Computed values

Task: estimate the LAK + Boltzmann transport with a constant mean free path result for Sn₃Sc₅ (space group #193) (r2SCAN-optimized geometry) (remark: not checked against measurements).
Answer: transverse orbital magnetoresistance ratio averaged over three axes for field times mean free path of 100 T nm 2.5 %, transverse orbital magnetoresistance ratio averaged over three axes for field times mean free path of 1000 T nm 59 %, ordinary (orbital) longitudinal magnetoresistance averaged over three axes at a field–mean-free-path product of 100 T nm 0.84 % and ordinary (orbital) longitudinal magnetoresistance averaged over three axes at a field–mean-free-path product of 1000 T nm 17 %